Simulation summary

crystal; case; method; nearest-neighbor I-Bi distance (charge state +1) [Å]; Δr(I) from the lattice site, q = +1 [Å]
rhombohedral bismuth triselenide; I_Se defect, Wyckoff position 6c, coordinated by 3 Bi at an average distance of 2.85 Å; DD-RSH-CAM; 3.18; 0.22